First-principles data

Q: What does r2SCAN give for CeTi2Sn2Sb [P4mm]?
A: The magnetic moment is 0.5 μB/atom.

Q: What does PBE give for Fe3Co3Zn2C2 [P4mm]?
A: The magnetic moment is 0.5 μB/atom.

Task: estimate the PBEsol result for Co7Cu [C2/m] (+1% uniaxial strain along [001]).
Answer: magnetic moment 1.4 μB/atom

Task: estimate the MS2 result for VNbO4 [I41md].
Answer: magnetic moment 0.3 μB/atom

Experimentally, unstrained MnAu2 (I4/mmm) has a saturation moment per atom of 1.16 μB (in a saturating field, field-induced ferromagnetic state, above 20 kOe).
Q: What does optB86b-vdW give for MnAu2 [I4/mmm] (ε_biax = +2.4% in the (001) plane)?
A: The magnetic moment is 1.3 μB/atom.

Task: estimate the LDA result for CdCl2-type NiCl2 (ε_biax = -1.5% in the (0001) plane).
Answer: magnetic moment 0.7 μB/atom

Task: estimate the r2SCAN result for IrCoAl2 [P4/mmm].
Answer: magnetic moment 0.1 μB/atom

Task: estimate the PBE result for KGdCr2O6 [P4/mmm] (-4.5% biaxial strain in the (001) plane).
Answer: magnetic moment 1.1 μB/atom

Q: What does PBE give for CuAuO2 [R-3m] (remark: doubtful)?
A: The magnetic moment is 0.3 μB/atom.

Task: estimate the AM05+SOC result for CsCl-type MnHg [Pm-3m].
Answer: magnetic moment 0.0 μB/atom

Task: estimate the WC result for Fe2Pt3 [I4/mmm].
Answer: magnetic moment 1.4 μB/atom

Task: estimate the LDA result for MoVSe4 [P-6m2].
Answer: magnetic moment 0.1 μB/atom

Q: What does PBEsol give for MnRh [Pm-3m]?
A: The magnetic moment is 2.0 μB/atom.

Task: estimate the PBEsol result for FeCo3 [P4/mmm].
Answer: magnetic moment 1.8 μB/atom

Q: What does PBEsol give for HfFe6Ge6-type LuMn6Sn6 (in the ferromagnetic phase)?
A: The magnetic moment is 1.0 μB/atom.

Q: What does r2SCAN give for SrMn4CrO7 [Cmc21]?
A: The magnetic moment is 0.2 μB/atom.